Simulation summary

SCAN+rVV10 predicts that Hg on the Ag site (5-fold site) in Ag2Mo2O7 (space group P-1) (1 in 8) has a theoretical gap between filled and empty levels of 0.000 eV.
HSE06 predicts that a neutral F-site vacancy (next to 2 Y) in NaLiY2F8 (space group Cmcm) (24-atom cell, from the pure elements) has a defect formation energy of 6.8 eV.
PBEsol gives a neutral Al-site vacancy in CuInAl4O8 (space group F-43m) (28-atom cell) a net spin moment of the cell of 3 μB and a largest spin moment on one atom of 0.686 μB.
PBEsol predicts that Sn2Ge3S2Se3 (space group Cm) has a lattice constant a of 6.973 Å, a lattice constant b of 3.962 Å and a lattice constant c of 16.43 Å.
r2SCAN+D3(BJ)-ATM gives a Rh2ZnGe(110) slab (space group P4/mmm) (6.4 Å film) a theoretical band gap of 0.0 eV.
r2SCAN predicts that Te on the P site (site 1 of 2) in B7N5P2 (space group R3m) (16.7% Te) has a density of states within about 0.4 eV of the Fermi level of 0.081 states/eV per atom.
MACE-MPA-0 (machine-learned potential) gives a neutral Ga antisite on the Co site in Co2Ga2Sn (space group P-3m1) (30-atom cell, from the pure elements) a defect formation energy of 0.5 eV.
r2SCAN gives Co substituting for Ti (15-fold site) in Ti5Si3 (space group P63/mcm) (1 in 20) a lattice constant a of 7.427 Å, a lattice constant c of 5.103 Å, a mean distance from the doped site to its 15 nearest neighbours of 2.954 Å and a change in volume per atom of -1.245 %.
r2SCAN gives MnAl (space group Pm-3m) a density of states within about 0.4 eV of the Fermi level of 0.511 states/eV per atom, a spin polarisation near the Fermi level of -37.23 % and a largest spin moment on one atom of 3.327 μB. Experiment gives MnAl (τ, P4/mmm) an ordered moment of 1.94 μB (for Mn).
PBEsol predicts that a neutral Bi self-interstitial in Sc10Ga3Bi3 (space group P-62m) (32-atom cell) has a density of states within about 0.4 eV of the Fermi level of 0.867 states/eV per atom.
HSE06 gives a neutral La vacancy (next to 5 Ga and 2 Sn) in La4Ga3Sn (space group Pmm2) (32-atom cell) a density of states within about 0.4 eV of the Fermi level of 0.677 states/eV per atom.
r2SCAN gives Ni on the Cu site in La8CoCu2 (space group C2/m) (1 in 6) a density of states within about 0.4 eV of the Fermi level of 1.097 states/eV per atom.
r2SCAN gives a neutral Cs-site vacancy (11-fold site) in Cs3MnI5 (space group I4/mcm) (36-atom cell, from the pure elements) a defect formation energy of 4.4 eV.
HSE06 predicts that a neutral Ni vacancy (site 5 of 5) in MnPt3Ni8 (space group P2/m) (24-atom cell) has a density of states within about 0.4 eV of the Fermi level of 0.301 states/eV per atom, a spin polarisation near the Fermi level of -26.47 %, a net spin moment of the cell of 24.11 μB and a largest spin moment on one atom of 4.186 μB.
HISS gives a sheet of BiRhBr6 (space group C2) (1 layer) an ionization potential of 7.7 eV.
LDA predicts that Cs4PdPtNi2H12 (space group C2/m) has a density of states within about 0.4 eV of the Fermi level of 0.148 states/eV per atom.